Calculated properties

Crystal	Symmetry	Case	Functional	Remark	ΔE relative to the P4mm configuration [meV atom⁻¹]
Bi2Na2O2SSe	Cmm2	Cmm2-ordered	HSE06	doubtful: it includes the strain energy of another functional's geometry	1.478